DFT results

Formula; Case; Method; Remark; O 1s XPS binding energy referred to the vacuum level of the surface before adsorption and calibrated to a single measured peak [eV]; ΔBE(O 1s) vs. the substrate peak [eV]
α-cristobalite SiO2(101) with 4.9 single silanols per nm²; "surface O atom (bonded to H and Si, and to Ru of the adsorbate; 0.3 Å below the adsorbate-free surface's top heavy atom) beside the adsorbed product of the step Ru(chd)(CO)3 → Ru(chd)(CO)2* + CO (chd = 1,3-cyclohexadiene), coverage 0.61 per nm²"; HSE06 ΔSCF on r2SCAN+rVV10 geometries; "its lab check passed, but had no case like this; the product may have lower forms"; 538.78; 0.83
bare α-Al2O3 (0001) substrate; "surface O atom (bonded to 3 Al, and to Nb of the adsorbate; 0.1 Å below the adsorbate-free surface's top heavy atom; O-Al 1.82 to 1.99 Å, O-adsorbate Nb 2.17 Å) beside reacted NbCl5 (split into Cl4Nb (on Al and O) and Cl (on Al)), coverage 0.73 per nm²"; PBEsol ΔSCF on r2SCAN+rVV10 geometries; "its lab check passed, but had no case like this; other products may be lower"; 536.47; 1.01
amorphous HfO2 bearing 6.7 OH groups per square nanometer; O atom (bonded to C, and to Hf of the surface) of intact adsorbed CF3COOH, coverage 0.84 per nm²; PBEsol ΔSCF on r2SCAN+rVV10 geometries; "its lab check passed, but had no case like this; one small patch, and a learned potential made the glass; at best metastable, as a reacted form is lower; a bond of the surface opens"; 535.99; 1.48
amorphous InGaZnO4 bearing 6.9 OH groups per square nanometer; O atom (bonded to O, and to O of the surface) of intact adsorbed O3, coverage 0.86 per nm²; HSE06 ΔSCF on r2SCAN+rVV10 geometries; "its lab check passed, but had no case like this; one small patch, and a learned potential made the glass; the surface is metastable, as it has a lower form; a bond of the surface opens; less sure, as electrons probably drifted into a level that the hole pulls down"; 539.45; 4.92